Computed values

Al1 Ga5 Sb6 (P3m1), V(Sb) (q = 0) defect (site 1 of 6), cell size N_atoms = 36 / r2SCAN+rVV10 (remark: doubtful) / net spin moment of the cell: 0.111 μB / largest spin moment on one atom: 0.017 μB
Si2 Sn1 (P3m1), V(Sn) (q = 0) defect (site 2 of 2), cell size N_atoms = 24 / optB88-vdW / net spin moment of the cell: 0.010 μB / largest spin moment on one atom: 0.002 μB
YNbO4 (P2/c), W substituting for Nb, 1 in 4 / DFT-r2SCAN / net spin moment of the cell: 1 μB / largest spin moment on one atom: 0.707 μB
CuPt-ordered GaAlAs2, V(As) (q = 0) defect (next to 3 Al and 1 Ga), cell size N_atoms = 64 / PBE+D4 (remark: doubtful) / net spin moment of the cell: 0.500 μB / largest spin moment on one atom: 0.113 μB
ScAl5N6 (Cm), C substituting for N (site 5 of 6), 1 in 18 / DFT-PBEsol / net spin moment of the cell: 0.999 μB / largest spin moment on one atom: 0.254 μB
Cd4 Mg2 Se3 Te3 (P3m1), Ga(Cd) defect (site 2 of 4), substitution level 1/12 / DFT-PBE (remark: doubtful: the moment doesn't fit the electron count, so bands are partly filled on this k-mesh) / net spin moment of the cell: 0.669 μB / largest spin moment on one atom: 0.149 μB
S4 Ti1 Zr1 (P21/m), V(S) (q = 0) defect (next to 1 Ti and 2 Zr), cell size N_atoms = 24 / DFT (LDA) (remark: doubtful: the moment doesn't fit the electron count, so bands are partly filled on this k-mesh) / net spin moment of the cell: 1.012 μB / largest spin moment on one atom: 0.209 μB
In3GaAl2N6 (P1), neutral N interstitial, 24-atom cell / DFT (LDA) (remark: doubtful: the moment doesn't fit the electron count, so bands are partly filled on this k-mesh) / net spin moment of the cell: 0.887 μB / largest spin moment on one atom: 0.437 μB